Computed values

PBEsol ΔSCF on r2SCAN+rVV10 geometries predicts that a C atom (in C9H15Pt; bonded to H, 2 C and Pt, and to Ir of the surface; one of 2 alike) of the adsorbed product of the step Pt(MeCp)Me3 → C9H15Pt* + H* (Pt(MeCp)Me3 dissociates at a C-H bond of the ring's methyl) on clean Ir(111) surface (coverage 0.98 per nm²) (remark: not checked against measurements; the product may have lower forms) has a core-level C 1s binding-energy shift (relative to C bonded to H, 2 C and Pt in gaseous Pt(MeCp)Me3, 1.43, 1.43 and 2.33 Å from its heavy neighbours, after adding the adsorbate-free surface's work function) of 0.28 eV.
optB88-vdW//rev-vdW-DF2 predicts that the reaction WOF2* → WF2* + O* on W(110) (remark: this method puts whole depositions too far uphill) has a reaction energy (each species adsorbed separately) of -0.60 eV.
r2SCAN predicts that Mo segregated at the Σ7 (321)[$\bar{1}$11] symmetric tilt grain boundary in fcc Rh (substituting on the most compressed Rh site, one solute atom per 0.81 nm²) (remark: this method missed its lab check) has a segregation energy from a substitutional site in bulk Rh (negative if bound) of -0.02 eV.
HSE06 on r2SCAN geometries predicts that a Zn atom (bonded to 4 O; 2.50 Å from the defect) at interstitial H (charge -1; as a hydroxyl; nearest metals Ga at 2.3 Å, In at 2.4 Å, In at 2.4 Å, Zn at 2.5 Å and Ga at 2.5 Å) in amorphous mixed oxide of indium, gallium and zinc in the atomic proportions 2:2:1 (remark: such values missed their lab check; a learned potential made the glass; it may ionize in a larger cell; metals trap two of the electrons, and in HSE06 such forms are almost never as stable as charge +1) has a quadrupole coupling C_Q of ⁶⁷Zn of 31.2 MHz.
DD-RSH-CAM gives $\mathrm{Ge_{As}}$ in GaAs (remark: this charge state isn't settled) a distance from the Ge atom to its nearest neighbour, Ga (charge +1) of 2.40 Å and a displacement of the Ge atom from the lattice site (charge +1) of 0.04 Å.
ωB97X-D3(BJ) gives gaseous PtOF2⁻ (doublet, anion of: difluorooxoplatinum) a Hirshfeld charge on the Pt atom of 0.24 e, a Hirshfeld charge on the O atom of -0.42 e, a Hirshfeld charge on each F atom of -0.41 e, a Hirshfeld spin population on the Pt atom of 0.46, a Hirshfeld spin population on the O atom of 0.50 and a Hirshfeld spin population on each F atom of 0.02.
CCSD(T)//ωB97X-D3(BJ) predicts that the I-loss channel forming RhI$_{3}$⁻ in DEA to gaseous RhI$_{4}$ (remark: not checked against measurements; a large triples correction; a ground state's spin is unsure) has a thermochemical threshold energy at 0 K of -2.32 eV.
rev-vdW-DF2 with HSE06 band edges gives $\mathrm{B_{i}}$ in tausonite (TiSrO$_{3}$) (with the pure elements as reservoirs) (remark: a lower state may be missing; not checked against measurements) a formation energy with Fermi level in mid gap of -2.76 eV and a most stable charge with Fermi level in mid gap of 3 e.
scalar-relativistic CCSD(T) gives a single gas-phase pair of neutral K and Tl atoms (lowest electronic state found, head-on collision, by centre-of-mass energy) (remark: not checked against measurements) a distance of closest approach (at 300 eV) of 0.881 Å, a distance of closest approach (at 1000 eV) of 0.637 Å and a distance of closest approach (at 3000 eV) of 0.4468 Å.
r2SCAN-D4//ωB97X-D3(BJ) predicts that the gas-phase reaction Hf(N(CH3)2)3Cp + cyclo[OSiH2OSiH2] → Hf(OSiH2OSiH2N(CH3)2)(N(CH3)2)2Cp (second reactant: a molecular model of a siloxane ring of two Si; surface modeled: silica) (remark: not checked against measurements) has a reaction enthalpy at 298 K of -196.4 kJ/mol.
HSE06 predicts that $\mathrm{C_{O}}$ in baddeleyite-type HfO$_{2}$ (charge +1, spin 1/2, on the O site with 3 Hf at a mean 2.08 Å, about C1 symmetry, nucleus: Hf with 7 O at 2.04 to 2.24 Å, 3.14 Å from the atom with the most spin) has a net spin on the atom (in its Voronoi cell) of 0.010 electrons, a net s spin on the atom (in its PAW sphere) of 0.001 electrons, a net p spin on the atom (in its PAW sphere) of 0.001 electrons and a net d spin on the atom (in its PAW sphere) of 0.008 electrons.
r2SCAN + Landauer transport gives interstitial O at the (10 $\bar{6}$ $\bar{4}$ 1)/(8 $\bar{6}$ $\bar{2}$ $\bar{9}$) asymmetric grain boundary (70°) of hcp Ru (site ranked 100 of 137 from the most stable by a learned potential, 0.99 solute atoms per nm²) (remark: this method missed its lab check on pure metals' clean boundaries) a specific resistance added to the clean boundary's of 0.067 fΩ m², a specific resistance of 0.827 fΩ m², a mean electron reflection probability (incident from the (10 -6 -4 1) grain) of 53.8 %, a mean electron reflection probability (incident from the (8 -6 -2 -9) grain) of 59.4 % and a Landauer conductance per area of 0.6848 ×10¹⁵ S/m².
r2SCAN+rVV10 predicts that the reaction Si-N + H2O → Si-OH + H-N of one molecule with one Si-N bond in a-SiBCN containing 8 at.% H (Si$_{28}$B$_{24}$N$_{54}$C$_{8}$H$_{10}$ cell) (at one 1.86 Å bond picked for a low transition state, with the attacked Si bonded to 3 N and 1 C, and the leaving N to 3 Si at angles of 107° and 119° to the bond, at the transition state) (remark: the glass is a bond-switching model) has a Bader charge of the attacked Si of 2.97 e, a Bader charge of the leaving N of -2.16 e, a Bader charge of the molecule's O of -1.41 e and a Bader charge of the transferred H of 0.59 e.
ωB97X-D3(BJ) predicts that gaseous ZrCpCl3⁻ (doublet, anion of: trichloro(cyclopentadienyl)zirconium) has a zero-point energy of 2.369 eV.
RPBE + defect scattering theory predicts that off-center Cl on the Nb site in tetragonal NbAl$_{3}$ [No. 139] (D022 structure) (remark: not checked against measurements; only the initial slope, as a whole at.% may add far less) has a residual resistivity in the dilute limit (averaged over directions) of 116 μΩ cm per at.%.
harmonic transition-state theory on RPBE//rev-vdW-DF2 gives Si(CH$_{3}$)(OC(CH$_{3}$)(CHC(CH$_{3}$)(O)))* → SiOC(CH$_{3}$)(CHC(CH$_{3}$)(O))* + CH$_{3}$* on Co(0001) a log10 of the forward rate constant in s⁻¹ (200 °C) of -6.3, a log10 of the forward rate constant in s⁻¹ (300 °C) of -2.9, a log10 of the forward rate constant in s⁻¹ (400 °C) of -0.5 and a log10 of the backward rate constant in s⁻¹ (300 °C, per site at unit coverages) of 2.5.
r2SCAN ΔSCF on r2SCAN+rVV10 geometries predicts that an Al atom (bonded to C and 2 Cl, and to O of the surface) of intact adsorbed AlMeCl2 on amorphous SiO$_{2}$ with a surface OH density of 4.1 nm⁻² (coverage 0.69 per nm²) (remark: its lab check passed, but had no case like this; one small patch, and a learned potential made the glass; the surface is metastable, as it has a lower form; its calibration, in a metal, may not carry over) has a core-level Al 2p3/2 binding energy (from the vacuum level of the adsorbate-free surface, calibrated to one measured line) of 80.19 eV.
HSE06//r2SCAN+rVV10 gives the removal of one surface atom as SiCl2(g) on Si(100)-(2×1) surface with every dimer terminated by one H per atom, loaded with 1.7 HCl/nm² (1.18 nm² cell) (remark: not checked against measurements; a rebuilt layer, which a real surface needn't reach; an upper bound) a removal energy (at the easiest site found, with any ligands taken from the surface) of 4.91 eV.
CCSD(T)//ωB97X-D3(BJ) predicts that the gas-phase reaction e + Cu(C$_{2}$H$_{4}$) → Cu⁺ + C$_{2}$H$_{4}$ + 2e (remark: not checked against measurements) has a thermochemical threshold energy at 0 K of 8.01 eV.
r2SCAN with HSE06 band edges predicts that $\mathrm{C_{Al}}$ in B3 AlP (in the growth that favours it most, with chemical potentials relative to the elements of 0 eV for C and -1.49 eV for Al) (remark: not checked against measurements) has a formation energy with Fermi level at valence band top (charge +1) of 2.41 eV, a formation energy with Fermi level at valence band top (charge -1) of 6.25 eV, a formation energy with Fermi level at valence band top (charge -2) of 8.99 eV and a formation energy with Fermi level in mid gap of 3.55 eV.
ωB97M-V//ωB97X-D3(BJ) gives the gas-phase dissociation CuCp(py)⁺ → CuCp + pyridine⁺ (py: pyridine) (remark: not checked against measurements; the double hybrid and the other functionals disagree) a dissociation energy at 0 K of 4.14 eV.
r2SCAN+rVV10 gives ZrO$_{2}$ with the monoclinic P21/c structure and dual cation substitution by Lu (3.12%) and Nb (3.12%) (stress-free, one quasi-random Zr30LuNbO64 cell) (remark: not checked against measurements) an energy relative to the polar Pca21 phase of -32.7 meV per formula unit.
r2SCAN-D4/SMD//B3LYP-D4 gives Si-O bond scission in Si(OH)$_{3}$-OGa(OH)$_{2}$(H$_{2}$O) (Ga silicate cluster model) by aqueous F⁻ (3 further explicit waters, etchant at 1 mol/L, associative path) (remark: this method missed its lab check; the change with temperature is unreliable; a lower path may exist; the metal has fewer neighbors than in many solids, so may react far more easily than its film; the metal may hold too few waters; forms with a further bridge, which can be much lower, were left out) a log10 of the Eyring rate per bond in s⁻¹ (80 °C, 1 mol/L of etchant) of 2.2.
rev-vdW-DF2//r2SCAN+rVV10 predicts that the reaction Ru(cymene)(chd) → Ru(cymene)* + chd (Ru(cymene)(chd) = (1,3-cyclohexadiene)(p-cymene)ruthenium) on amorphous Si$_{3}$N$_{4}$ surface with 4.3 NH$_{2}$ nm⁻² and 4.3 NH nm⁻² (1.16 nm² cell) (remark: r2SCAN+rVV10 missed its lab check on barriers; a lower path may exist; its edge-sharing tetrahedra may be unusually reactive; one patch of a glass that a learned potential made; the slab has a lower form) has an activation barrier (from the adsorbed state) of 2.92 eV and a transition-state energy (relative to the separated reactants) of 2.03 eV.
r2SCAN+rVV10 gives Gd-doped m-HfO$_{2}$ (P21/c), 6.25 cat% Gd, with 1.56% compensating O vacancies (clamped to the polar phase's (111) plane at 0% biaxial strain, in its own lowest orientation, one quasi-random Hf30Gd2O63 cell) (remark: the monoclinic phase is strongly distorted) a volume per cation site of 35.22 Å³ and a mean in-plane stress (positive if tensile) of 3.2 GPa.
HSE06 predicts that the $\mathrm{Li_{Al}}$–$\mathrm{H_{i}}$ center in AlN (in its lowest form at each charge) (remark: not checked against measurements) has a relaxation volume (charge 0) of 5.9 Å³, a slope of the formation energy with tensile biaxial strain in the (001) plane (charge 0) of -102 meV/%, a slope of the formation energy with tensile strain under uniaxial stress along [100] (charge 0, minimum over orientations) of -57 meV/% and a slope of the formation energy with tensile strain under uniaxial stress along [100] (charge 0, maximum over orientations) of -26 meV/%.
r2SCAN+rVV10 predicts that the etch step (*Si)2GeF2 + F(g) → (*Si)GeF3 + *Si• (F• breaking the Ge-Si back bond, from the Ge side; once the site has reacted with 1 F2) on (100)-(2×1) Si$_{0.5}$Ge$_{0.5}$ with one F on each dimer atom (at a site where one Ge atom starts bonded to F at 1.72, F at 1.77, Si at 2.39, Si at 2.40 Å, 1.22 nm² cell) (remark: not checked against measurements; one random arrangement of the alloy; the path was followed in a higher electronic state) has a reaction energy (from the separated reactants to the product) of -3.07 eV.
r2SCAN + Boltzmann transport with a constant relaxation time predicts that La3Pd4 [R-3] (r2SCAN structure) (remark: this method missed its lab check on Hall coefficients for a constant mean free path; the mean Hall coefficient's sign depends on the scattering that is assumed; so anisotropic that a polycrystal's value can lie far from the mean) has an ordinary weak-field Hall coefficient at 295 K (negative if electron-like) (field along a) of 1.40 ×10⁻¹⁰ m³/C, an ordinary weak-field Hall coefficient at 295 K (negative if electron-like) (field along c) of 6.75 ×10⁻¹⁰ m³/C and an ordinary weak-field Hall coefficient at 295 K (negative if electron-like) (averaged over directions) of 3.18 ×10⁻¹⁰ m³/C.
r2SCAN gives a Zn atom (bonded to 4 O and 1 H; to 4 O without the defect; 1.89 Å from the defect) at interstitial H (charge -1; as H on metal; nearest metals Zn at 1.7 Å, Zn at 1.9 Å, Ga at 2.4 Å, Ga at 3.2 Å and Zn at 3.3 Å) in amorphous gallium-zinc oxide (1:1 Ga:Zn) (remark: not checked against measurements; a learned potential made the glass; usually not the lowest form at this charge; without the cell's charged background, about 0.2 eV higher per unit of positive charge; with the core hole its sign may differ) an initial-state Zn 1s binding-energy shift (relative to its element's mean in the defect-free film) of 0.32 eV and an initial-state Zn 1s binding-energy shift (relative to the same atom without the defect) of -0.03 eV.
HSE06 on r2SCAN geometries predicts that an O vacancy (charge +1; the missing O was bonded to 2 In and 2 Zn; nearest metals Zn at 1.8 Å, Zn at 1.9 Å, In at 2.2 Å, In at 2.6 Å and Ga at 3.3 Å) in amorphous mixed oxide of indium, gallium and zinc in the atomic proportions 2:1:2 (remark: not checked against measurements; a learned potential made the glass; it may ionize in a larger cell; this form is never the stable one in HSE06) has a standard deviation of the whole ESR pattern from In, Ga and H hyperfine splittings of 32.0 mT, a standard deviation of the whole ESR pattern from In, Ga and H hyperfine splittings (without the nucleus that adds most) of 9.8 mT and a participation ratio of the spin (as a share of a cell of about 160 atoms) of 0.067.
ωB97M-V//ωB97X-D3(BJ) predicts that the gas-phase ion-pair formation e⁻ + Zn(CH2tBu)Cl → Zn(CH2tBu)⁺ + Cl⁻ + e⁻ (remark: not checked against measurements) has a thermochemical threshold energy at 0 K of 7.85 eV.
binary-encounter-Bethe (BEB) theory on Hartree-Fock orbitals with an ωB97M-V threshold predicts that gaseous SF4 (name: sulfur tetrafluoride) has a peak total electron-impact ionization cross section of 6.20 Å².